Simulation summary

According to r2SCAN+rVV10, the reaction [C2H3O2]* + Hf(MeCp)2Me2 → Me* + [C2H3O2]Hf(MeCp)2Me (Hf(MeCp)2Me2 = dimethylbis(methylcyclopentadienyl)hafnium) at a full inhibitor layer of acetic acid (bound by AcOH + OH* → C2H3O2* + H2O; 3.4 per nm²) on amorphous SiO2 surface bearing 4.1 OH groups per nm² (1.45 nm² cell) (remark: not checked against measurements; an unconfirmed saddle; one patch of a glass that a learned potential made; the slab has a lower form) has a TS energy relative to separated reactants of 0.61 eV and a ΔE‡ (from the adsorbed state) of 1.49 eV.